DFT results

LAK on r2SCAN geometries run on low-density a-InGaZnO4 model with ρ = 4.75 g·cm⁻³, Zn atom (with a share of the trapped electrons; neighbours O at 1.96 and 1.97 Å; nearest metal Ga at 2.40 Å; 4.02 Å from the defect) at an O vacancy holding one H (charge -1; as H on metal; the missing O was bonded to 1 Ga and 3 Zn; nearest metals Ga at 1.7 Å, Zn at 1.8 Å, Zn at 2.1 Å, Ga at 3.7 Å and In at 3.7 Å) (remark: such values missed their lab check; a learned potential made the glass; it may ionize in a larger cell; metals trap two of the electrons, and in HSE06 such forms are almost never as stable as charge +1) finished: ⁶⁷Zn C_Q = 34.5 MHz, η (EFG) = 0.59